compound & symmetry & system & functional & result \\
\hline
Nb2PdS4 & C2/m & - & DFT (PBEsol) & formation energy -0.99 eV per atom \\
Co$_{2}$AlSi & No. 225 & (110)-layered antiferromagnetic order & hybrid DFT (HSE06) & volume 10.9 Å³ per atom \\
TaNbO$_{5}$ & No. 6 & - & WC & calculated band gap 1.73 eV \\
NiN$_{4}$H$_{6}$O$_{4}$ & No. 12 & - & DFT (r2SCAN) & median energy of the optical transitions 6.087 eV \\